β-Ga2O3 (space group C2/m), Os on Ga's site, on the Ga site with 6 O neighbours at a mean 2.00 Å, net spin 2 μB at charge +1 and 1 μB at charge 0 | hybrid DFT (HSE06) | transition level above valence band (+1/0): 3.39 eV | transition level below conduction band (+1/0): 0.81 eV
a-SiO2/(001) β-Ga2O3 heterostructure, O atom (bonded to 2 Si at 1.61 to 1.62 Å with an angle of 136°; 6.1 Å into the amorphous SiO2 from the interface) in a stack | r²SCAN ΔSCF on HSE06 geometries (remark: atoms' shifts narrowly missed their lab check; one small model of the interface; includes this model's interface dipole) | core-level O 1s binding-energy shift (relative to the mean line inside the β-Ga2O3): 1.09 eV
fluorinated monoclinic ZrO2(-111) surface at a F coverage of 18.0 nm⁻², reaction Zr(acac)2* + 2 F* → Zr vacancy + ZrF2(acac)2(g) at a top Zr atom (originally bonded to 6 F; already out on the surface, 6.4 Å from its lattice site), on a reconstructed surface, cell area 1.33 nm² | rev-vdW-DF2//r²SCAN+rVV10 (remark: not checked against measurements; the last uptake includes an O atom's return to its site; the surface has many rebuilt forms, and lower ones may exist; the surface is metastable, as it has a lower form) | desorption energy of the etch product: 3.06 eV
aqueous conversion of [Ce(H3SiO4)2(H2O)6]⁺ (square antiprismatic, doublet, ligand bound by 2 O, protonated at O ×6) to [Ce(H3SiO4)2(H2O)5]⁺ (capped trigonal prismatic, doublet, ligand bound by 2 O, protonated at O ×6), balanced by liquid water; ligand, in any protonation state: silicate | ωB97M-V/SMD//B3LYP-D4 with no outer waters (remark: not checked against measurements) | standard Gibbs energy change at 25 °C: -3.2 kJ/mol
the gas-phase ion-pair formation e⁻ + SiMe3(hfac) → SiMe3⁺ + hfac⁻ + e⁻, hfac: hexafluoroacetylacetonato | B2GP-PLYP-D3(BJ)//ωB97X-D3(BJ) (remark: not checked against measurements) | thermochemical threshold energy at 0 K: 6.75 eV
clean Pd(111), ordered monolayer of the carboxylic acid C7H6O2 (R-COOH → RCOO* + ½ H2, R = phenyl), 2-molecule cell, 4.36 molecules/nm² | rev-vdW-DF2 (remark: this kind of calculation missed its lab check; r2SCAN+rVV10's magnetism here may be an artefact; such tilts were far too large) | mean tilt of the tails from the surface normal: 8.5 degrees
H2O + Al(OH)2(PH2)(H2O) → PH3 + Al(OH)3(H2O) (in water), un-ionized molecules at 1 M in pure water, without explicit solvation | LC-ωPBE-D3(BJ)/SMD//B3LYP-D4 (remark: checked against only a few measurements) | Gibbs energy of reaction at 25 °C: -86.0 kJ/mol
amorphous oxide of In and Ga in the atomic ratio 2:1, O atom (neighbours Ga at 2.08 Å (which has 5 O), In at 2.17 Å (4 O), In at 2.25 Å (5 O), In at 2.32 Å (6 O); 3.05 Å from the defect) at an O vacancy (charge +2; the missing O was bonded to 3 In; nearest metals In at 2.3 Å, In at 2.6 Å, Ga at 2.9 Å, In at 3.3 Å and Ga at 3.4 Å) | r²SCAN ΔSCF (remark: not checked against measurements; a learned potential made the glass; without the cell's charged background, about 0.2 eV higher per unit of positive charge) | core-level O 1s binding-energy shift (relative to its element's mean in the defect-free film): 0.02 eV